Ru(0001)/a-Al2O3/Ru(0001) stack, interface 2; GGA-PBEsol (remark: one small model of the interface; the same calculation in HSE06 failed its lab check); electron barrier from the Fermi level to the oxide's CBM: 1.20 eV
stack of monoclinic HfO2(001) between TaN(001) electrodes, interface 2; LAK (remark: one small model of the interface; the same calculation in HSE06 failed its lab check); electron barrier from the Fermi level to the oxide's CBM: 0.48 eV
a stack of amorphous ZrO2 between TiN(001) electrodes, interface 2; LAK (remark: one small model of the interface; the same calculation in HSE06 failed its lab check); electron barrier from the Fermi level to the oxide's CBM: 0.59 eV
O-enriched Mo(110)/a-Al2O3/Mo(110) stack (+6.2 O/nm²), interface 1; GGA-PBEsol (remark: one small model of the interface; the same calculation in HSE06 failed its lab check); electron barrier from the Fermi level to the oxide's CBM: 1.01 eV
amorphous HfO2 between (001)-oriented TiN electrodes, interface 2; GGA-PBEsol (remark: one small model of the interface; the same calculation in HSE06 failed its lab check); electron barrier from the Fermi level to the oxide's CBM: 0.66 eV
stack of orthorhombic Hf0.5Zr0.5O2 between TiN(111) electrodes with 5.6 more O per nm², interface 2; LAK (remark: one small model of the interface; the same calculation in HSE06 failed its lab check); electron barrier from the Fermi level to the oxide's CBM: 0.74 eV
metal–insulator–metal stack of a-Al2O3 between TaN(001) electrodes, with 4.8 more O atoms per nm², interface 2; GGA-PBEsol (remark: one small model of the interface; the same calculation in HSE06 failed its lab check); electron barrier from the Fermi level to the oxide's CBM: 1.29 eV
amorphous Al2O3 between (001)-oriented TiN electrodes, interface 1; HSE06 hybrid DFT (remark: one small model of the interface; this method failed its lab check); electron barrier from the Fermi level to the oxide's CBM: 0.49 eV